Computed values

Crystal; Symmetry; Case; Method; Result
TiIrBi; F-43m; -; WC; bulk modulus 151 GPa
corundum-type In2S3; -; biaxially strained by -3% in the (11-20) plane; MACE-MPA-0 (machine-learned potential); frequency of the lowest Γ-point optical mode (negative values denote imaginary frequencies) 59.66 cm⁻¹
Bi2 Ga2 In1 P1; P3m1; -; PBEsol; "density of electronic states g(E) within roughly 0.2 eV on either side of the Fermi level 0.162 states/eV per atom; Hill shear modulus 18.50 GPa; aggregate Young's modulus Y (VRH) 48.85 GPa; C11 69.22 GPa; C12 32.93 GPa; C13 28.79 GPa"
Li2 N2 Ti1; P-3m1; uniaxial [1-100] strain of +1.2%; PBEsol; volume 8.7 Å³ per atom
LuGaB2O6; R-3; -; r2SCAN; direction-averaged hole mass m_h (harmonic mean) 1.824 m0
S1 Ti1; P6_3/mmc; under biaxial strain of -2.4% in the (10-10) plane, other dimensions fixed; HISS; computed bandgap energy 0.00 eV
Al1 Ca1 Cu2; P6_3/mmc; -; HSE06; volume 19.7 Å³ per atom
Nb5Ta2; R-3m; -; r²SCAN+rVV10; computed bandgap energy 0.00 eV